Calculated properties

DFT (PBE) predicts that ZrTiO4 in Pnc2 has a volume per atom of 11.7 Å^3/atom. DFT (PBEsol) predicts that Ga₃As₂Sb in #44 (remark: doubtful: the gap is so narrow that the bands may be crossed or inverted) has a calculated smallest direct gap of 0.061 eV. hybrid DFT (HSE06) gives the (11-20) surface of Hg4ZnTe5 in R3m (9.1 Å film) a calculated smallest direct gap of 1.451 eV. HSE06@PBE gives a 2D sheet of HfSSe in #12 (layer count 2) a calculated band gap of 1.31 eV. PW91 gives In₂FeS₄ in #141 a D(E) averaged from about 0.4 eV below to about 0.4 eV above EF of 0.386 states/eV per atom, a spin polarisation near the Fermi level of -88.60 % and a highest spin moment of any atom of 3.154 Bohr magnetons. DFT (PBEsol) gives the (010) MnCd₂S₃ surface in #44 (d_slab = 12.1 Å) a magnetization M of 0.83 μ_B/atom. DFT-LDA predicts that the (101̄0) Ta₂N surface in #164 (d_slab = 5.4 Å) has a D(E) averaged from about 0.2 eV below to about 0.2 eV above EF of 0.988 states/eV per atom. DFT (r2SCAN) gives the (010) AuLa surface in #63 (d_slab = 5.7 Å) a ⟨dNN⟩ of 3.083 Å, a film thickness measured between the outermost atomic centers of 3.079 Å and a shortest interatomic distance d_min of 3.012 Å.